Simulation summary

VTiS3Se (P3m1) / rVV10 / magnetic moment per atom: 0.15 μB per atom
Co2Fe (C2/c), ε = +2.4% along [010], all other strain components zero / vdW-DF2 / magnetic moment per atom: 1.89 μB per atom
VRuPtAu (Pmmm), +3% biaxial strain in the (100) plane, other dimensions held / GGA-PBEsol / magnetic moment per atom: 0.10 μB per atom
Co3PtN (Pm-3m), +2% biaxial (001) strain at constant perpendicular cell length / r²SCAN / magnetic moment per atom: 1.13 μB per atom
Au2Mn (C2/m) / HSE / magnetic moment per atom: 1.46 μB per atom; vs experimental value: Au2Mn (tetragonal, I4/mmm): saturation moment per atom = 1.13 μB (in a saturating field, field-induced ferromagnetic state, fields up to 300 kOe, pulsed-field magnetization)
YScCu (I4mm), using the YScAg cell parameters / HSEsol / magnetic moment per atom: 0.07 μB per atom
η-trimanganese dinitride (I4/mmm), ε_[001] = -1.6%, uniaxial / r²SCAN+rVV10 / magnetic moment per atom: 0.00 μB per atom
H4CuO2Br2 (C2/m) / PBEsol+U (remark: not the ground state) / magnetic moment per atom: 0.11 μB per atom
B2 MnZn (Pm-3m) / v2-sregTM / magnetic moment per atom: 1.72 μB per atom
RuNO2F6 (Cmmm) / HSE06+D3(BJ) / magnetic moment per atom: 0.30 μB per atom
R-phase bismuth iron oxide, ε_[0001] = -0.5%, uniaxial / r²SCAN / magnetic moment per atom: 0.00 μB per atom; vs experimental value: BiFeO3 (perovskite): saturation moment per atom = 0.01 μB (in a saturating field, 5 K, weak ferromagnetism of canted antiferromagnet, epitaxial film, SQUID magnetometry)
MnTeF (P3m1) / HSE (remark: not the ground state) / magnetic moment per atom: 1.51 μB per atom